First-principles data

Task: estimate the r2SCAN+rVV10 result for the reaction RuH(PhEt)* + H2 → RuH2(PhEt·H)* on Si(100)-(2×1), with one H on each dimer atom, carrying the product of Ru(PhEt)(Et-chd) → Ru(PhEt)* + Et-chd (1.18 nm² cell) (remark: the path runs on past a lower product; the precursor's own reaction is doubtful).
Answer: length of the new H-C bond in the product 1.16 Å and length of the new Ru-H bond in the product 1.68 Å

Q: What does r2SCAN+rVV10 give for the reaction N-H* + Ru(PhEt)(Et-chd) → N-Ru(PhEt)(Et-chd·H)* (Ru(PhEt)(Et-chd) = (1-ethyl-1,4-cyclohexadiene)(ethylbenzene)ruthenium) on a-Si₂N₂O with NH₂, OH and NH surface densities of 1.7, 3.4 and 3.4 nm⁻² (1.18 nm² cell) (remark: its edge-sharing tetrahedra may be unusually reactive; one patch of a glass that a learned potential made; the slab has a lower form)?
A: The length of the new H-C bond in the product is 1.09 Å and the length of the new Ru-N bond in the product is 2.40 Å.

Q: What does r2SCAN+rVV10 give for the reaction N-H* + Mo(PhEt)2 → N-Mo(PhEt)(PhEt·H)* (Mo(PhEt)2 = bis(ethylbenzene)molybdenum) on (0001) surface of β-Si₃N₄ with 6.0 OH and 6.0 NH groups per square nanometre (1.50 nm² cell) (remark: a structure isn't fully relaxed; the path runs on past a lower product; the slab has a lower form)?
A: The length of the new H-C bond in the product is 1.17 Å and the length of the new Mo-N bond in the product is 2.37 Å.